| formula | functional | shortest adsorbate-to-substrate C–Rh bond distance [Å] | shortest adsorbate-to-substrate O–Rh bond distance [Å] | maximum C-C bond length within the adsorbate [Å] | internal C-O bond length of the adsorbate [Å] |
|---|---|---|---|---|---|
| CH<sub>2</sub>C(O)CHC(CH<sub>2</sub>)O adsorbed on the Rh(100) surface | rev-vdW-DF2 | 2.12 | 2.15 | 1.46 | 1.34 |